HSE12s+SOC run on Pb2SeSn2Te3 in R3m, No. 160 (remark: doubtful: the gap is so narrow that the bands may be crossed or inverted) finished: calculated minimum direct band gap = 0.103 eV
TPSSh run on LuAlNb2O8 (lutetium aluminum niobium oxide) in Cm, No. 8 finished: calculated minimum direct band gap = 4.594 eV
r2SCAN run on HfZr3C2N2 in Cmmm finished: cell parameter a = 6.551 Å, b = 9.260 Å, c = 3.275 Å, crystal density = 8.428 g cm⁻³, avg. NN distance r_NN = 2.307 Å
rVV10 run on γ-indium monoselenide, uniaxial [1-100] strain of -2% finished: strain energy = 1.902 meV/atom, uniaxial tensile stress (negative in compression) = -0.988 GPa